r²SCAN run on YPdZnGe2 (#119), Al_Ge, 1 in every 10 substituted finished: unit-cell parameter a = 4.082 angstrom, lattice constant c = 10.78 angstrom, average distance from the dopant site to its 5 nearest neighbors = 2.462 angstrom, change in average atomic volume = -0.064 %
r²SCAN run on Mg2MnIr5B2 (P4/mbm) (remark: not the ground state) finished: unit-cell parameter a = 9.414 angstrom, lattice constant c = 2.920 angstrom
GGA-PBEsol run on MgIn8, film with its surfaces parallel to the (001) planes, ca. 10 Å thick finished: unit-cell parameter a = 9.492 angstrom, average nearest-neighbour interatomic distance = 3.154 angstrom, thickness t measured between outermost atomic centres = 7.394 angstrom
HSE run on Zn6S5Se (#21) finished: unit-cell parameter a = 5.471 angstrom, b = 16.41 angstrom, lattice constant c = 5.471 angstrom, density = 4.270 g/cm3, average nearest-neighbour interatomic distance = 2.360 angstrom, average distance d_avg from Zn to the 4 nearest atoms = 2.369 angstrom
r²SCAN run on 2H-ScCuO2 (P63/mmc), S substituting for O, 1 in 16 finished: unit-cell parameter a = 3.245 angstrom, lattice constant c = 11.37 angstrom, mean nearest-neighbor distance d_NN of the dopant site = 2.108 angstrom, change in average atomic volume = 1.744 %
GGA-PBEsol run on Nb2GaC MAX phase (P63/mmc), Sc substituting for Nb, 1 in 16 finished: unit-cell parameter a = 3.119 angstrom, lattice constant c = 13.54 angstrom, average distance from the dopant site to its 3 nearest neighbors = 2.229 angstrom, change in average atomic volume = 0.543 %
GGA-PBEsol run on Ti3V, film with its surfaces parallel to the (110) planes, ca. 11 Å thick finished: unit-cell parameter a = 4.246 angstrom, b = 5.486 angstrom, average nearest-neighbour interatomic distance = 2.632 angstrom, thickness t measured between outermost atomic centres = 9.344 angstrom
r²SCAN run on Hf8C3As2N3 (#164), O_N (site 1 of 2), 16.7% O-doped finished: unit-cell parameter a = 3.332 angstrom, lattice constant c = 22.74 angstrom, average distance from the dopant site to its 6 nearest neighbors = 2.368 angstrom, change in average atomic volume = 0.220 %
r²SCAN run on HfPdGa (#190), In_Pd (10-fold site), 1 in every 12 substituted finished: unit-cell parameter a = 7.150 angstrom, lattice constant c = 7.016 angstrom, average distance from the dopant site to its 10 nearest neighbors = 2.893 angstrom, change in average atomic volume = 1.287 %
r²SCAN run on CaGeP2O8 (#15) finished: unit-cell parameter a = 15.70 angstrom, b = 5.084 angstrom, lattice constant c = 7.782 angstrom
r²SCAN run on Sr2Pd6Ge3 (#157), K_Sr, 1 in every 6 substituted finished: unit-cell parameter a = 7.563 angstrom, lattice constant c = 4.321 angstrom, average distance from the dopant site to its 15 nearest neighbors = 3.295 angstrom, change in average atomic volume = -0.071 %
GGA-PBEsol run on rhombohedral NdAl3B4O12 finished: unit-cell parameter a = 9.344 angstrom, lattice constant c = 7.278 angstrom [experiment: a = 9.342 Å (huntite)]
r²SCAN run on Nb2Ru7Al5 (#10) finished: unit-cell parameter a = 6.787 angstrom, b = 3.077 angstrom, lattice constant c = 9.515 angstrom
r²SCAN run on Sr3HfV2O9 (#164), Fe_V, 1 in every 4 substituted finished: unit-cell parameter a = 5.572 angstrom, lattice constant c = 6.836 angstrom, average distance from the dopant site to its 6 nearest neighbors = 2.004 angstrom, change in average atomic volume = 1.007 %
r²SCAN run on SrBeAsH (P3m1) finished: unit-cell parameter a = 3.999 angstrom, lattice constant c = 4.721 angstrom
HSE run on Mg2NF (#141), As_N, 1 in every 10 substituted finished: unit-cell parameter a = 4.252 angstrom, lattice constant c = 10.30 angstrom, average distance from the dopant site to its 6 nearest neighbors = 2.439 angstrom, change in average atomic volume = 6.481 %
r²SCAN run on GaAl5Sb6 (R3), Cd substituting for Ga, 1 in 4 finished: unit-cell parameter a = 7.546 angstrom, lattice constant c = 21.57 angstrom, average distance from the dopant site to its 4 nearest neighbors = 2.780 angstrom, change in average atomic volume = 0.630 %
r²SCAN run on lead metastannate (PbSnO3) (#12) finished: unit-cell parameter a = 14.31 angstrom, b = 3.257 angstrom, lattice constant c = 7.639 angstrom, density = 7.979 g/cm3, average nearest-neighbour interatomic distance = 2.100 angstrom, β angle of the conventional unit cell = 119.0 ° [experiment: PbSnO3 (phase not stated): density = 8.1 g/cm³]
r²SCAN run on In7P4As3 (#160), Sn_In (site 1 of 7), 1 in every 21 substituted finished: unit-cell parameter a = 4.255 angstrom, lattice constant c = 72.67 angstrom, average distance from the dopant site to its 4 nearest neighbors = 2.631 angstrom, change in average atomic volume = 0.859 %
r²SCAN run on MgCd2SSe2 (#156), Bi_Se (next to 3 Cd and 3 Mg), 1 in every 18 substituted finished: unit-cell parameter a = 3.923 angstrom, lattice constant c = 9.702 angstrom, average distance from the dopant site to its 6 nearest neighbors = 2.954 angstrom, change in average atomic volume = 1.396 %
r²SCAN run on tetragonal barium titanate (#99), W_Ti, 1 in every 8 substituted finished: unit-cell parameter a = 4.012 angstrom, lattice constant c = 3.996 angstrom, average distance from the dopant site to its 6 nearest neighbors = 1.950 angstrom, change in average atomic volume = -0.892 %
r²SCAN run on CaTi2O4 (Cmcm), Hf substituting for Ca, 1 in 6 finished: unit-cell parameter a = 3.083 angstrom, b = 9.667 angstrom, lattice constant c = 10.02 angstrom, average distance from the dopant site to its 6 nearest neighbors = 2.151 angstrom, change in average atomic volume = -0.111 %
r²SCAN run on Ag7Cu3 (Amm2) finished: unit-cell parameter a = 4.002 angstrom, b = 4.007 angstrom, lattice constant c = 19.43 angstrom, density = 10.08 g/cm3, average nearest-neighbour interatomic distance = 2.698 angstrom, minimum atomic pair distance r_min = 2.563 angstrom
r²SCAN+rVV10 run on molybdenum ditelluride (MoTe2) (#187), Sb_Mo (site 2 of 3), 1 in every 12 substituted finished: unit-cell parameter a = 3.599 angstrom, lattice constant c = 28.57 angstrom, average distance from the dopant site to its 6 nearest neighbors = 2.944 angstrom, change in average atomic volume = 2.437 %
r²SCAN run on Mg2GeO4 (Imma), Bi substituting for Ge, 25% Bi finished: unit-cell parameter a = 6.060 angstrom, b = 5.984 angstrom, lattice constant c = 8.422 angstrom, average distance from the dopant site to its 6 nearest neighbors = 2.202 angstrom, change in average atomic volume = 5.686 %
GGA-PBEsol run on Mg5Zn (#47), Al_Zn, 1 in every 12 substituted finished: unit-cell parameter a = 3.100 angstrom, b = 3.124 angstrom, lattice constant c = 12.95 angstrom, average distance from the dopant site to its 12 nearest neighbors = 2.953 angstrom, change in average atomic volume = 0.245 %
r²SCAN run on zinc-blende gallium phosphide, Ag_Ga, 1 in every 27 substituted finished: unit-cell parameter a = 5.458 angstrom, average distance from the dopant site to its 4 nearest neighbors = 2.435 angstrom, change in average atomic volume = 0.329 %
r²SCAN run on ScPd2Zn3 (P6/mmm), Pt substituting for Pd, 25% Pt finished: unit-cell parameter a = 5.083 angstrom, lattice constant c = 4.295 angstrom, average distance from the dopant site to its 12 nearest neighbors = 2.769 angstrom, change in average atomic volume = 0.112 %
GGA-PBEsol run on Hf2Se, (0001) film, about 12 Å thick finished: unit-cell parameter a = 3.399 angstrom, average nearest-neighbour interatomic distance = 2.696 angstrom, thickness t measured between outermost atomic centres = 9.738 angstrom
HSE run on ordered Mg0.5Cd0.5S0.5Se0.5 (#156) finished: unit-cell parameter a = 4.194 angstrom, lattice constant c = 20.40 angstrom
r²SCAN run on Ti4Co (#87) finished: unit-cell parameter a = 7.082 angstrom, lattice constant c = 3.050 angstrom, density = 5.436 g/cm3, average nearest-neighbour interatomic distance = 2.570 angstrom, minimum atomic pair distance r_min = 2.570 angstrom
r²SCAN run on ordered InP0.2As0.6Sb0.2 (#5), Si_As (site 2 of 3), 1 in every 9 substituted finished: unit-cell parameter a = 6.137 angstrom, b = 30.94 angstrom, lattice constant c = 4.332 angstrom, average distance from the dopant site to its 4 nearest neighbors = 2.572 angstrom, change in average atomic volume = -0.201 %